{"compound": "HfZr5Ga3O3", "space_group": "Cm", "method": "r²SCAN", "density of electronic states g(E) within roughly 0.4 eV on either side of the Fermi level [states/eV per atom]": 0.645, "highest Γ-point phonon frequency of the simulation cell [cm^-1]": 448.2, "E_mix (ref. Hf2GaO and Zr2GaO, both R3m) [meV per atom]": -2.349}
{"compound": "AgAlC4P2N2", "space_group": "Cmm2", "method": "AM05", "average electronic part of the relative permittivity": 2.774, "n_∞ (orientational average)": 1.665}
{"compound": "AgCuCdSnSe2S2", "space_group": "P1", "method": "DFT-LDA", "ΔE_f [eV per atom]": -0.37}
{"compound": "D022 niobium trialuminide", "method": "HISS", "computed band gap E_g [eV]": 0.00, "experimental value": "NbAl3 (tI8 (Al3Ti type), I4/mmm): band gap = 0 eV (a metal, no gap)"}
{"compound": "B4N2AsP", "space_group": "Pm", "system": "at 3 GPa", "method": "GGA-PBEsol", "remark": "without LO-TO splitting", "highest-frequency Γ mode without LO–TO splitting [cm^-1]": 1026}
{"compound": "ZrRu2Si", "space_group": "Fm-3m", "method": "AM05", "volume per atom [Å³ per atom]": 14.5}
{"compound": "Li2MgZn", "space_group": "Fm-3m", "method": "vdW-DF-cx", "density of electronic states g(E) within roughly 0.2 eV on either side of the Fermi level [states/eV per atom]": 0.345, "mean Fermi velocity ⟨v_F⟩ [10⁵ m/s]": 9.663, "Hill-averaged shear modulus G_H [GPa]": 23.79, "VRH-averaged elastic modulus E [GPa]": 59.70, "single-crystal elastic constant C11 [GPa]": 51.94, "single-crystal elastic constant C12 [GPa]": 34.84}
{"compound": "Sc2Co3Ir", "space_group": "R-3m", "method": "HSE", "ΔE_f [eV per atom]": -0.09}
{"compound": "B2PAs", "space_group": "P-4m2", "system": "at 4 GPa", "method": "HSE", "computed band gap E_g [eV]": 1.78}
{"compound": "MgZnCdSe2Te", "space_group": "P1", "method": "PET-OMAD-S (machine-learned potential)", "ΔE_f [eV per atom]": -0.71}
{"compound": "SrZnC2O6", "space_group": "R-3", "system": "+1.5% biaxial strain in the (10-10) plane, other dimensions held", "method": "DD-PBE0", "computed band gap E_g [eV]": 7.98}
{"compound": "WMoO4", "space_group": "Cmmm", "method": "r²SCAN", "density of electronic states g(E) within roughly 0.2 eV on either side of the Fermi level [states/eV per atom]": 0.296, "intraband plasma frequency ω_p (isotropic average) [eV]": 4.146, "mean ρ_0 × λ over crystal directions [10⁻¹⁶ Ω m²]": 15.68}
{"compound": "PtAu2Zn", "space_group": "Cmm2", "method": "PET-OMat-S (machine-learned potential)", "volume per atom [Å³ per atom]": 16.3}
{"compound": "Ga2SbS4", "space_group": "I4/m", "system": "+2.4% biaxial strain in the (001) plane, other dimensions held", "method": "GGA-PBEsol", "lowest zone-centre optic mode frequency (negative when imaginary) [cm^-1]": -36.87}
{"compound": "NiRu", "space_group": "P4/mmm", "system": "on the lattice of NiPt", "method": "GGA-PBEsol", "density of electronic states g(E) within roughly 0.2 eV on either side of the Fermi level [states/eV per atom]": 1.449, "mean Fermi velocity ⟨v_F⟩ [10⁵ m/s]": 3.626, "highest spin moment of any atom [μ_B]": 0.000}
{"compound": "Li2VI3F", "space_group": "Immm", "method": "PBEsol+DMFT", "computed band gap E_g [eV]": 2.64}